According to DFT (PBE), Mn2Tl5Ge5 [Cmcm] has a highest spin magnetic moment among all atomic sites of 2.190 μB.
According to DFT (PBE), CrVO<sub>3</sub> [R3c, #161] has a highest spin magnetic moment among all atomic sites of 2.392 μB.
According to r2SCAN meta-GGA, melilite-type Ba<sub>2</sub>FeGe<sub>2</sub>O<sub>7</sub> has a highest spin magnetic moment among all atomic sites of 3.610 μB.
According to TPSS, SrSbFeMnO<sub>6</sub> [R3, #146] has a highest spin magnetic moment among all atomic sites of 2.722 μB.